First-principles data

Formula; Space group; System; Functional; Remark; ¹⁷⁷Hf isotropic hyperfine parameter a_iso [MHz]; ¹⁷⁷Hf dipolar HFC A_dip (A∥ = A_iso + 2A_dip) [MHz]
m-HfO₂; -; Zr_Hf-Cuᵢ pair, charge 0, spin 1/2, about C1 symmetry, nucleus: Hf with 7 O at 2.07 to 2.27 Å and 1 Cu at 2.72 Å, 3.39 Å from the atom with the most spin; DD-PBE0 on HSE06 geometries; "hardly checked against measurements for such a metal; this charge is never the stable one; the isotropic part lacks core polarization"; -8.41; 2.70
HfZrO₄; #7; Y_Zr-Hᵢ pair, polar orthorhombic phase, Hf and Zr in alternate (001) planes, charge -1, spin 1/2, about C1 symmetry, nucleus: Hf with 7 O at 2.04 to 2.28 Å and 1 H at 2.40 Å, 3.38 Å from the atom with the most spin; HSE06; "hardly checked against measurements for such a metal; this charge is never the stable one; the isotropic part lacks core polarization"; -9.23; 0.87